Computed values

## tetragonal MoAs (space group P4/nmm, no. 129)
DFT-PBEsol results
D(E) averaged from about 0.2 eV below to about 0.2 eV above E_F: 0.532 states/eV per atom
average v_F: 5.287 10⁵ m/s
direction-averaged ω_p: 5.812 eV
intraband plasma energy for polarisation parallel to the basal plane: 6.010 eV
Drude plasma energy ħω_p along the c axis: 5.394 eV
direction-averaged ρλ: 9.109 10⁻¹⁶ Ω m²

## orthorhombic SrCO3 (space group Ama2, no. 40)
DFT-PBEsol results
B_0: 46 GPa
lab value: SrCO3 (strontianite (aragonite type), Pnma): bulk modulus = 59 GPa (single crystal, 298 K, adiabatic, from single-crystal stiffnesses, Brillouin spectroscopy)

## tetragonal KCsAl2Si2 (space group P4mm, no. 99)
DFT (r2SCAN) results
enthalpy of formation: -0.13 eV atom⁻¹

## rhombohedral BaLa2HfO6 (space group R3, no. 146)
MACE-MPA-0 (machine-learned potential) results
isotropic shear modulus μ (Hill approximation): 38.42 GPa
Young's modulus (Voigt–Reuss–Hill average): 102.5 GPa
elastic stiffness coefficient c11: 188.2 GPa
elastic stiffness coefficient c12: 104.0 GPa
elastic stiffness coefficient c13: 64.79 GPa
elastic stiffness coefficient c33: 124.1 GPa